Calculated properties

LiLuRhSb (F-43m), at the lattice parameters of LiScRhSb
functional: r²SCAN
mean nearest-neighbour (NN) spacing: 2.774 Å
average Lu-site bond length (8 nearest neighbors): 2.774 Å

As2S2Se (R3m), +1% biaxial strain in (0001), no Poisson relaxation
functional: HSE06+D3
mean nearest-neighbour (NN) spacing: 2.561 Å
shortest Se nearest-neighbour distance: 2.578 Å
longest Se–X distance (X = first-shell neighbor): 2.578 Å

InAl3BAs5 (R3m), shear strain of +0.75% between the [11-20] and [1-100] directions
functional: r²SCAN
mean nearest-neighbour (NN) spacing: 2.366 Å
shortest As nearest-neighbour distance: 2.078 Å
longest As–X distance (X = first-shell neighbor): 2.617 Å

CoAgInSb (Pmn2_1), at the lattice parameters of CoNiInSb
functional: GGA-PBEsol
mean nearest-neighbour (NN) spacing: 2.511 Å
average Ag-site bond length (10 nearest neighbors): 2.696 Å

ordered ZrPtTe1.5Se2.5 (Pm), uniaxial ε_[010] = +1.6%, ε⊥ = 0
functional: r2SCAN+rVV10
mean nearest-neighbour (NN) spacing: 2.661 Å
shortest Pt nearest-neighbour distance: 2.573 Å
longest Pt–X distance (X = first-shell neighbor): 2.644 Å

Ti2CuAl (Pmmm), +3% biaxial strain in the (001) plane, other dimensions held
functional: r²SCAN
mean nearest-neighbour (NN) spacing: 2.590 Å
shortest Al nearest-neighbour distance: 2.607 Å
longest Al–X distance (X = first-shell neighbor): 2.956 Å

Pd3Ga (P6_3/mmc), at the lattice parameters of Pd3Al
functional: r²SCAN
mean nearest-neighbour (NN) spacing: 2.699 Å
average Ga-site bond length (12 nearest neighbors): 2.735 Å

La4PdPt3Si4 (C2), +2% biaxial strain in (001), no Poisson relaxation
functional: r²SCAN
mean nearest-neighbour (NN) spacing: 2.731 Å
shortest La nearest-neighbour distance: 3.232 Å
longest La–X distance (X = first-shell neighbor): 3.357 Å

Ti3Ni2Si3Ge (Cm), on the lattice of Hf3Ni2Si3Ge
functional: r²SCAN
mean nearest-neighbour (NN) spacing: 2.397 Å
mean first-shell distance at the Ti site: 2.895 Å

HfSn4S4Se6 (P3m1), +2% biaxial strain in (0001), no Poisson relaxation
functional: r2SCAN+D3(BJ)
mean nearest-neighbour (NN) spacing: 2.660 Å
shortest Se nearest-neighbour distance: 2.695 Å
longest Se–X distance (X = first-shell neighbor): 2.713 Å

Pb3Cd2S3Te2 (R3m), uniaxial ε_[1-100] = +3%, ε⊥ = 0
functional: HSE
mean nearest-neighbour (NN) spacing: 2.871 Å
shortest Te nearest-neighbour distance: 2.939 Å
longest Te–X distance (X = first-shell neighbor): 3.344 Å

BaAg2VTeS2Se (P1), on the lattice of BaAg2HfTeS2Se
functional: GGA-PBEsol
mean nearest-neighbour (NN) spacing: 2.506 Å
average V-site bond length (4 nearest neighbors): 2.350 Å

Re5Ga (Cmmm), on the lattice of Mn5Ga
functional: GGA-PBEsol
mean nearest-neighbour (NN) spacing: 2.428 Å
mean first-shell distance at the Re site: 2.576 Å

Mo3S4 (R-3), shear strain of +4.5% between the [11-20] and [0001] directions
functional: r²SCAN
mean nearest-neighbour (NN) spacing: 2.417 Å
shortest S nearest-neighbour distance: 2.401 Å
longest S–X distance (X = first-shell neighbor): 2.462 Å

CsPbInBr5Cl (P1), pressurized to 3 GPa
functional: GGA-PBEsol
mean nearest-neighbour (NN) spacing: 2.713 Å

AlBiTe (Cmc2_1), at the lattice parameters of AlBiSe
functional: r²SCAN
mean nearest-neighbour (NN) spacing: 2.623 Å
average Te-site bond length (3 nearest neighbors): 2.609 Å

Mo10B4AsP (I422), uniaxial ε_[100] = +2%, ε⊥ = 0
functional: r²SCAN
mean nearest-neighbour (NN) spacing: 2.298 Å
shortest As nearest-neighbour distance: 2.606 Å
longest As–X distance (X = first-shell neighbor): 2.793 Å

Hf2TaS4Se2 (Cm), at the lattice parameters of Hf2VS4Se2
functional: rev-vdW-DF2
mean nearest-neighbour (NN) spacing: 2.524 Å
average Ta-site bond length (6 nearest neighbors): 2.504 Å

L10 NiFe (P4/mmm), +2.25% shear strain between [100] and [001]
functional: GGA-PBEsol
mean nearest-neighbour (NN) spacing: 2.463 Å
shortest Ni nearest-neighbour distance: 2.463 Å
longest Ni–X distance (X = first-shell neighbor): 2.503 Å

USn (R-3m), uniaxial ε_[0001] = +2.4%, ε⊥ = 0
functional: GGA-PBEsol
mean nearest-neighbour (NN) spacing: 3.082 Å
shortest Sn nearest-neighbour distance: 3.082 Å
longest Sn–X distance (X = first-shell neighbor): 3.337 Å

Sr2Cd2As3 (C2/m), at the lattice parameters of Sr2Zn2As3
functional: r²SCAN
mean nearest-neighbour (NN) spacing: 2.728 Å
average Cd-site bond length (4 nearest neighbors): 2.690 Å

ScHfAu4 (C2/m), shear strain of +3% between the [001] and [010] directions
functional: r²SCAN
mean nearest-neighbour (NN) spacing: 2.852 Å
shortest Hf nearest-neighbour distance: 2.846 Å
longest Hf–X distance (X = first-shell neighbor): 2.923 Å

UAs2 (Pnma), +3.6% biaxial strain in the (100) plane, other dimensions held
functional: GGA-PBEsol
mean nearest-neighbour (NN) spacing: 2.824 Å
shortest As nearest-neighbour distance: 2.639 Å
longest As–X distance (X = first-shell neighbor): 3.168 Å

V4WC4N (R-3m), at the lattice parameters of Ti4WC4N
functional: r²SCAN
mean nearest-neighbour (NN) spacing: 2.140 Å
average V-site bond length (6 nearest neighbors): 2.148 Å

Hf3TiO8 (P-4m2), on the lattice of Hf3ZrO8
functional: r²SCAN
mean nearest-neighbour (NN) spacing: 2.026 Å
average Ti-site bond length (4 nearest neighbors): 1.994 Å

Rb2AgRuF6 (Fm-3m), on the lattice of Rb2KRuF6
functional: r²SCAN
mean nearest-neighbour (NN) spacing: 2.296 Å
average Ag-site bond length (6 nearest neighbors): 2.444 Å

MgY (Pm-3m), at the lattice parameters of MgLa
functional: r²SCAN
mean nearest-neighbour (NN) spacing: 3.449 Å
average Y-site bond length (8 nearest neighbors): 3.449 Å

AgAlTiTe4 (I-4), at the lattice parameters of AgAlSnTe4
functional: r²SCAN
mean nearest-neighbour (NN) spacing: 2.661 Å
average Ti-site bond length (4 nearest neighbors): 2.634 Å

TiMnSb (P4/nmm), shear strain of +1.12% between the [001] and [100] directions
functional: r²SCAN
mean nearest-neighbour (NN) spacing: 2.563 Å
shortest Sb nearest-neighbour distance: 2.628 Å
longest Sb–X distance (X = first-shell neighbor): 3.110 Å

n = 2 Ruddlesden–Popper Ba3Hf2S7, shear strain of +3.6% between the [110] and [001] directions
functional: HSE
mean nearest-neighbour (NN) spacing: 2.670 Å
shortest Ba nearest-neighbour distance: 3.111 Å
longest Ba–X distance (X = first-shell neighbor): 3.551 Å

MgLa2NiIn (P4/mmm), shear strain of +1.5% between the [110] and [001] directions
functional: r²SCAN
mean nearest-neighbour (NN) spacing: 2.785 Å
shortest La nearest-neighbour distance: 2.650 Å
longest La–X distance (X = first-shell neighbor): 2.650 Å

W4Cr9 (R-3m), -2.4% biaxial strain in (0001), no Poisson relaxation
functional: r²SCAN
mean nearest-neighbour (NN) spacing: 2.409 Å
shortest W nearest-neighbour distance: 2.660 Å
longest W–X distance (X = first-shell neighbor): 2.892 Å